With DFT (r2SCAN), we obtain for B solute at the Σ5(310)[001] STGB in bcc W (0.79 nm² per solute atom) (remark: this method missed its lab check) a segregation energy from an interstitial site in bulk W (negative if bound) (most stable site) of -4.27 eV.